Calculated properties

1-dimethylamino-2-propanol adsorbed on bare Cu(111), molecular adsorption, coverage 1.14 nm⁻²
functional: r2SCAN+rVV10
shortest bond from adsorbate N to surface Cu: 2.23 Å
largest change in carbon-nitrogen bond length on adsorption: 0.026 Å
largest change in carbon-hydrogen bond length on adsorption: 0.015 Å
largest change in d(C–C) from the free to the adsorbed molecule: -0.012 Å